According to PBE0-D3(BJ)//ωB97X-D3(BJ), an intermediate of the gas-phase silylation Pt(MeCp)(CH3)3 + SiH2Cl2 → Pt(SiHCl2)(MeCp)(CH3)2 + CH4 (S = 0, has the new Pt–Si bond and the Pt–C bond to be cleaved, lacks the other reacting bonds) (remark: not checked against measurements) has a ΔH(298 K) relative to separated reactants of 80.9 kJ mol⁻¹.

According to PW6B95-D3(BJ)//ωB97X-D3(BJ), the reactant complex of the gas-phase reaction Ru(C2H5)Cp(CO)2 + C6H5OH → Ru(OC6H5)(C2H5)(CO)2 + CpH (singlet; second reactant: a molecular model of a phenolic hydroxyl; surface modeled: an oxidised carbon mask, or a resist) (remark: not checked against measurements) has a ΔH(298 K) relative to separated reactants of -30.6 kJ mol⁻¹.

At the r2SCAN-D4//ωB97X-D3(BJ) level, the reactant complex of the gas-phase oxidative addition Ir(EtCp) + CH3CH2I → Ir(C2H5)(EtCp)I (2S+1 = 3) (remark: not checked against measurements; strong spin-orbit coupling is left out) shows a ΔH(298 K) relative to separated reactants of -149.6 kJ mol⁻¹.

According to r2SCAN-D4//ωB97X-D3(BJ), the reactant complex of the gas-phase abstraction Ta(CH3)3Cl2 + H → Ta(CH3)3Cl + HCl (doublet) (remark: not checked against measurements; strong spin-orbit coupling is left out) has a ΔH(298 K) relative to separated reactants of -14.2 kJ mol⁻¹.

According to ωB97M-V//ωB97X-D3(BJ), the product complex of the gas-phase ligand exchange SiH2Cl2 + Al(N(CH3)2)3 → SiHCl2N(CH3)2 + AlH(N(CH3)2)2 (singlet spin state) (remark: not checked against measurements) has a ΔH(298 K) relative to separated reactants of -96.2 kJ mol⁻¹.

According to PW6B95-D3(BJ)//ωB97X-D3(BJ), the reactant complex of the gas-phase abstraction Ni(dmap)2 + OH → Ni(CH3N(CH3)CH2C(CH3)O)(dmap) + H2O (doublet; dmap: 1-dimethylamino-2-propoxide) (remark: not checked against measurements) has a ΔH(298 K) relative to separated reactants of -135.0 kJ mol⁻¹.

According to PW6B95-D3(BJ)//ωB97X-D3(BJ), the product complex of the gas-phase reaction Zr(N(CH3)2)4 + SiH3OH → Zr(N(CH3)2)3(OSiH3) + HN(CH3)2 (singlet; second reactant: a molecular model of a lone silanol, in its smallest model; surface modeled: silica) (remark: not checked against measurements) has a ΔH(298 K) relative to separated reactants of -155.2 kJ mol⁻¹.

At the PW6B95-D3(BJ)//ωB97X-D3(BJ) level, the exit-channel complex of the gas-phase TaCl₅ + Zn(C₂H₅)₂ → Ta(C₂H₅)Cl₄ + Zn(C₂H₅)Cl ligand exchange (singlet spin state) (remark: not checked against measurements) shows a ΔH(298 K) relative to separated reactants of -108.7 kJ mol⁻¹.

At the PBE0-D3(BJ)//ωB97X-D3(BJ) level, an intermediate species in the vapor-phase ligand exchange of AlH(CH₃)₂ with Zn(C₂H₅)₂ producing Al(C₂H₅)(CH₃)₂ and ZnH(C₂H₅) (singlet state, old and new bonds both present) (remark: not checked against measurements) shows a ΔH(298 K) relative to separated reactants of -93.4 kJ mol⁻¹.

At the ωB97M-V//ωB97X-D3(BJ) level, an intermediate of the gas-phase ligand exchange Ni(acac)2 + AlH3 → NiH(acac) + AlH2(acac) (triplet, with both the old and the new bonds; acac: acetylacetonate) (remark: not checked against measurements; a ground state's spin is unsure) shows a ΔH(298 K) relative to separated reactants of -152.2 kJ mol⁻¹.

According to r2SCAN-D4//ωB97X-D3(BJ), the reactant adduct of the vapor-phase abstraction step ZrCl₄ + SiCl₃ → ZrCl₃ + SiCl₄ (in the doublet electronic state) (remark: not checked against measurements) has a ΔH(298 K) relative to separated reactants of -20.3 kJ mol⁻¹.

At the r2SCAN-D4//ωB97X-D3(BJ) level, the product complex of the gas-phase ligand exchange HfCl4 + Al(CH3)3 → Hf(CH3)Cl3 + Al(CH3)2Cl (singlet) (remark: not checked against measurements) shows a ΔH(298 K) relative to separated reactants of -76.2 kJ mol⁻¹.

At the r2SCAN-D4//ωB97X-D3(BJ) level, the product complex of the gas-phase ligand exchange ZnCl2 + AlH3 → ZnHCl + AlH2Cl (singlet) (remark: not checked against measurements) shows a ΔH(298 K) relative to separated reactants of -178.2 kJ mol⁻¹.

According to PW6B95-D3(BJ)//ωB97X-D3(BJ), the reactant complex of the gas-phase protolysis Rh(acac)(cod) + HCl → Rh(cod)Cl + Hacac (singlet; Hacac: acetylacetone (enol), acac: acetylacetonate, cod: 1,5-cyclooctadiene) (remark: not checked against measurements) has a ΔH(298 K) relative to separated reactants of -29.4 kJ mol⁻¹.

According to PBE0-D3(BJ)//ωB97X-D3(BJ), the product complex of the gas-phase reaction Ti(N(CH3)2)4 + cyclo[NHSiH2NHSiH2] → Ti(cyclo[NSiH2NHSiH2])(N(CH3)2)3 + HN(CH3)2 (singlet; second reactant: a molecular model of a silazane ring of two Si; surface modeled: silicon nitride) (remark: not checked against measurements; a structure keeps a stray imaginary mode) has a ΔH(298 K) relative to separated reactants of -70.9 kJ mol⁻¹.

According to r2SCAN-D4//ωB97X-D3(BJ), the complex between the products Pt(CH₂CHCH₂)(NH₂NH) and CH₃CHCH₂ of the gas-phase Pt(CH₂CHCH₂)₂ + N₂H₄ protolysis (singlet spin state) (remark: not checked against measurements) has a ΔH(298 K) relative to separated reactants of -12.5 kJ mol⁻¹.